heavily doped SiGe (F-43m) with 3.12% substitution of Si by Mn ([Mn] = 7.3×10²⁰ cm⁻³), ordered alloy, periodic array of neutral dopants, at the undoped r2SCAN lattice, no spin-orbit coupling
functional: HSE06 on r2SCAN geometries
remark: not checked against measurements; the valence band edge is ill-defined
mean energy of the lowest minority-spin Mn d level in the conduction band above the valence band edge: 2.33 eV
bottom edge of the lowest Mn d level (minority spin) in the CB relative to the VBM: 2.27 eV
top of the lowest minority-spin Mn d level in the conduction band above the valence band edge: 2.42 eV
occupation of the lowest minority-spin Mn d level in the conduction band: 0.0 %
Mn weight of the lowest minority-spin Mn d level in the conduction band: 32 %